Simulation summary

According to PET-OMAD-S+D3(BJ) (machine-learned potential), Al5InPAs5 (R3) has a polycrystalline shear modulus in the Voigt-Reuss-Hill approximation of 33.82 GPa, a Young's modulus (Voigt–Reuss–Hill average) of 87.79 GPa, an elastic stiffness constant C11 of 121.2 GPa, an elastic stiffness constant C12 of 55.20 GPa, an elastic stiffness constant C13 of 38.87 GPa and an elastic stiffness constant C33 of 143.3 GPa. Experiment gives CaZrO3 (Pnma) a Young's modulus of 180 GPa (ceramic). At the SevenNet-l3i5 (machine-learned potential) level, calcium zirconium oxide (CaZrO3) (Cmcm, no. 63) shows a polycrystalline shear modulus in the Voigt-Reuss-Hill approximation of 58.57 GPa, a Young's modulus (Voigt–Reuss–Hill average) of 152.6 GPa, a Poisson's ratio from the Hill-averaged bulk and shear moduli of 0.303, a polycrystalline longitudinal elastic wave velocity v_l of 6.731 km s⁻¹, a S-wave velocity of the polycrystalline material of 3.578 km s⁻¹ and a θ_D from elastic constants of 506.0 K. At the PET-OMat-S (machine-learned potential) level, intermetallic FeCo3Pt2Ni6 (Immm, no. 71) shows a polycrystalline shear modulus in the Voigt-Reuss-Hill approximation of 87.81 GPa, a Young's modulus (Voigt–Reuss–Hill average) of 227.0 GPa, a highest Gamma-point phonon wavenumber of the calculated cell of 255.4 cm^-1, a ΔH_mix relative to FePt5Ni6 (Immm) and FeCo5Ni6 (Immm) of -3.182 meV atom⁻¹, a Poisson's ratio from the Hill-averaged bulk and shear moduli of 0.293 and a polycrystalline longitudinal elastic wave velocity v_l of 5.116 km s⁻¹. According to EAM (force field), Co3Ni2Cu3 (R3m) has a polycrystalline shear modulus in the Voigt-Reuss-Hill approximation of 67.76 GPa, a Young's modulus (Voigt–Reuss–Hill average) of 176.7 GPa, an elastic stiffness constant C11 of 269.2 GPa, an elastic stiffness constant C12 of 106.1 GPa, an elastic stiffness constant C13 of 80.16 GPa and an elastic stiffness constant C33 of 280.1 GPa. At the HSE06+D3 level, zirconium molybdate (ZrMo2O8) (P-3m1, no. 164) shows a polycrystalline shear modulus in the Voigt-Reuss-Hill approximation of 18.92 GPa, a Young's modulus (Voigt–Reuss–Hill average) of 47.81 GPa, an elastic stiffness constant C13 of 20.86 GPa, an elastic stiffness constant C33 of 17.87 GPa and a Poisson's ratio from the Hill-averaged bulk and shear moduli of 0.263. At the PET-OMAD-S (machine-learned potential) level, InB2P2As (P3m1, no. 156) shows a polycrystalline shear modulus in the Voigt-Reuss-Hill approximation of 51.84 GPa, a Young's modulus (Voigt–Reuss–Hill average) of 132.5 GPa, an elastic stiffness constant C11 of 149.8 GPa, an elastic stiffness constant C12 of 48.49 GPa, an elastic stiffness constant C13 of 73.97 GPa and an elastic stiffness constant C33 of 234.5 GPa. According to PET-OMat-S (machine-learned potential), intermetallic Pd5Au7 (C2/m, no. 12) has a polycrystalline shear modulus in the Voigt-Reuss-Hill approximation of 32.80 GPa, a Young's modulus (Voigt–Reuss–Hill average) of 91.70 GPa, a Poisson's ratio from the Hill-averaged bulk and shear moduli of 0.398, a polycrystalline longitudinal elastic wave velocity v_l of 3.506 km s⁻¹, a S-wave velocity of the polycrystalline material of 1.444 km s⁻¹ and a θ_D from elastic constants of 189.9 K. According to PET-OMat-S (machine-learned potential), intermetallic Fe9Al7In5 (P1, no. 1) has a polycrystalline shear modulus in the Voigt-Reuss-Hill approximation of 47.50 GPa, a Young's modulus (Voigt–Reuss–Hill average) of 123.7 GPa, a highest Gamma-point phonon wavenumber of the calculated cell of 386.8 cm^-1, a ΔH_mix relative to Fe3Al4 (C2/m) and Fe3In4 (C2/m) of 63.28 meV atom⁻¹, a Poisson's ratio from the Hill-averaged bulk and shear moduli of 0.302 and a polycrystalline longitudinal elastic wave velocity v_l of 5.070 km s⁻¹. At the SevenNet-0 (machine-learned potential) level, ordered Ba0.5Ca1.5AuO2Cl (Pm, no. 6) shows a polycrystalline shear modulus in the Voigt-Reuss-Hill approximation of 19.19 GPa, a Young's modulus (Voigt–Reuss–Hill average) of 51.48 GPa, a highest Gamma-point phonon wavenumber of the calculated cell of 546.5 cm^-1, a ΔH_mix relative to Ba2AuO2Cl (R-3m) and Ca2AuO2Cl (R-3m) of 34.30 meV atom⁻¹, a Poisson's ratio from the Hill-averaged bulk and shear moduli of 0.341 and a polycrystalline longitudinal elastic wave velocity v_l of 3.953 km s⁻¹. At the PET-OMat-S (machine-learned potential) level, Fe5CoPd4 (Pmmm) shows a polycrystalline shear modulus in the Voigt-Reuss-Hill approximation of 46.75 GPa, a Young's modulus (Voigt–Reuss–Hill average) of 120.8 GPa, a highest Gamma-point phonon wavenumber of the calculated cell of 237.2 cm^-1, a Poisson's ratio from the Hill-averaged bulk and shear moduli of 0.292, a polycrystalline longitudinal elastic wave velocity v_l of 4.087 km s⁻¹ and a S-wave velocity of the polycrystalline material of 2.216 km s⁻¹. According to rev-vdW-DF2, Sr2PoS (P4/mmm) has a polycrystalline shear modulus in the Voigt-Reuss-Hill approximation of 25.48 GPa, a Young's modulus (Voigt–Reuss–Hill average) of 62.46 GPa, a ΔH_mix relative to SrPo (Fm-3m) and SrS (Fm-3m) of 152.4 meV atom⁻¹, a Poisson's ratio from the Hill-averaged bulk and shear moduli of 0.226, a polycrystalline longitudinal elastic wave velocity v_l of 3.779 km s⁻¹ and a S-wave velocity of the polycrystalline material of 2.249 km s⁻¹. According to PET-OMAD-S (machine-learned potential), ordered HfSb0.5As0.25P0.25 (P-3m1, no. 164) has a polycrystalline shear modulus in the Voigt-Reuss-Hill approximation of 66.43 GPa, a Young's modulus (Voigt–Reuss–Hill average) of 168.3 GPa, an elastic stiffness constant C11 of 174.8 GPa, an elastic stiffness constant C12 of 74.42 GPa, an elastic stiffness constant C13 of 101.1 GPa and an elastic stiffness constant C33 of 186.3 GPa. At the PET-OMAD-S (machine-learned potential) level, intermetallic Ti8V4PdAu3 (Cm, no. 8) shows a polycrystalline shear modulus in the Voigt-Reuss-Hill approximation of 77.22 GPa, a Young's modulus (Voigt–Reuss–Hill average) of 198.6 GPa, a highest Gamma-point phonon wavenumber of the calculated cell of 306.7 cm^-1, a ΔH_mix relative to Ti2VAu (Ama2) and Ti2VPd (Ama2) of 0.501 meV atom⁻¹, a Poisson's ratio from the Hill-averaged bulk and shear moduli of 0.286 and a polycrystalline longitudinal elastic wave velocity v_l of 5.408 km s⁻¹. According to PET-OMat-S (machine-learned potential), BeAg2GeS4 (I-4, no. 82) has a polycrystalline shear modulus in the Voigt-Reuss-Hill approximation of 23.43 GPa, a Young's modulus (Voigt–Reuss–Hill average) of 62.72 GPa, an elastic stiffness constant C11 of 92.21 GPa, an elastic stiffness constant C12 of 56.73 GPa, an elastic stiffness constant C13 of 52.90 GPa and an elastic stiffness constant C33 of 76.59 GPa. According to PBEsol, SrZnC2O6 (R-3) has a polycrystalline shear modulus in the Voigt-Reuss-Hill approximation of 31.32 GPa, a Young's modulus (Voigt–Reuss–Hill average) of 84.49 GPa, an elastic stiffness constant C11 of 176.3 GPa and an elastic stiffness constant C12 of 87.74 GPa. According to PET-OMat-S (machine-learned potential), Ag4TeSe2S3 (C2/m) has a polycrystalline shear modulus in the Voigt-Reuss-Hill approximation of 19.11 GPa, a Young's modulus (Voigt–Reuss–Hill average) of 52.29 GPa, a highest Gamma-point phonon wavenumber of the calculated cell of 223.3 cm^-1, a Poisson's ratio from the Hill-averaged bulk and shear moduli of 0.368, a polycrystalline longitudinal elastic wave velocity v_l of 3.747 km s⁻¹ and a S-wave velocity of the polycrystalline material of 1.712 km s⁻¹. According to PBEsol, scandium indium gallium oxide (ScInGa2O6) (Imm2, no. 44) has a polycrystalline shear modulus in the Voigt-Reuss-Hill approximation of 77.96 GPa, a Young's modulus (Voigt–Reuss–Hill average) of 205.7 GPa, a highest Gamma-point phonon wavenumber of the calculated cell of 659.8 cm^-1, a ΔH_mix relative to InGaO3 (P63/mmc) and ScGaO3 (P63/mmc) of 17.67 meV atom⁻¹, a Poisson's ratio from the Hill-averaged bulk and shear moduli of 0.319 and a polycrystalline longitudinal elastic wave velocity v_l of 7.102 km s⁻¹. According to PET-MAD-S 1.6+D3(BJ) (machine-learned potential), cesium potassium indium fluoride (Cs2KInF4) (Cm, no. 8) has a polycrystalline shear modulus in the Voigt-Reuss-Hill approximation of 7.91 GPa, a Young's modulus (Voigt–Reuss–Hill average) of 21.08 GPa, a highest Gamma-point phonon wavenumber of the calculated cell of 301.6 cm^-1, a ΔH_mix relative to Cs3InF4 (R3m) and K3InF4 (R3m) of 28.32 meV atom⁻¹, a Poisson's ratio from the Hill-averaged bulk and shear moduli of 0.333 and a polycrystalline longitudinal elastic wave velocity v_l of 2.727 km s⁻¹. At the PET-OMat-S (machine-learned potential) level, Ti12Mo2FeNi (Cmmm) shows a polycrystalline shear modulus in the Voigt-Reuss-Hill approximation of 42.43 GPa, a Young's modulus (Voigt–Reuss–Hill average) of 114.0 GPa, a highest Gamma-point phonon wavenumber of the calculated cell of 272.3 cm^-1, a ΔH_mix relative to Ti6MoFe (I4/mmm) and Ti6MoNi (I4/mmm) of -3.963 meV atom⁻¹, a Poisson's ratio from the Hill-averaged bulk and shear moduli of 0.344 and a polycrystalline longitudinal elastic wave velocity v_l of 5.568 km s⁻¹. At the HSE06 level, cesium copper silver oxide (Cs2CuAgO2) (Fmmm, no. 69) shows a polycrystalline shear modulus in the Voigt-Reuss-Hill approximation of 8.69 GPa, a Young's modulus (Voigt–Reuss–Hill average) of 23.26 GPa, a ΔH_mix relative to CsAgO (I4/mmm) and CsCuO (I4/mmm) of -6.434 meV atom⁻¹, a Poisson's ratio from the Hill-averaged bulk and shear moduli of 0.338, a polycrystalline longitudinal elastic wave velocity v_l of 2.689 km s⁻¹ and a S-wave velocity of the polycrystalline material of 1.329 km s⁻¹. At the SevenNet-0 (machine-learned potential) level, intermetallic V4Co5 (I4/mmm, no. 139) shows a polycrystalline shear modulus in the Voigt-Reuss-Hill approximation of 56.05 GPa, a Young's modulus (Voigt–Reuss–Hill average) of 153.5 GPa, an elastic stiffness constant C11 of 324.2 GPa, an elastic stiffness constant C12 of 81.35 GPa, an elastic stiffness constant C13 of 176.8 GPa and an elastic stiffness constant C33 of 244.9 GPa. At the PET-OMat-S (machine-learned potential) level, yttrium germanide (Y2Ge3) (Immm, no. 71) shows a polycrystalline shear modulus in the Voigt-Reuss-Hill approximation of 46.29 GPa, a Young's modulus (Voigt–Reuss–Hill average) of 114.3 GPa, a Poisson's ratio from the Hill-averaged bulk and shear moduli of 0.235, a polycrystalline longitudinal elastic wave velocity v_l of 4.736 km s⁻¹, a S-wave velocity of the polycrystalline material of 2.787 km s⁻¹ and a θ_D from elastic constants of 327.9 K. According to MACE-MPA-0 (machine-learned potential), Zr2VSi2 (P4/mbm) has a polycrystalline shear modulus in the Voigt-Reuss-Hill approximation of 78.65 GPa, a Young's modulus (Voigt–Reuss–Hill average) of 199.3 GPa, an elastic stiffness constant C11 of 191.7 GPa, an elastic stiffness constant C12 of 126.3 GPa, an elastic stiffness constant C13 of 102.8 GPa and an elastic stiffness constant C33 of 239.1 GPa. At the MEAM (force field) level, Mn3Fe4 (I4mm) shows a polycrystalline shear modulus in the Voigt-Reuss-Hill approximation of 41.93 GPa, a Young's modulus (Voigt–Reuss–Hill average) of 115.4 GPa, an elastic stiffness constant C11 of 237.2 GPa, an elastic stiffness constant C12 of 89.96 GPa, an elastic stiffness constant C13 of 140.4 GPa and an elastic stiffness constant C33 of 184.1 GPa.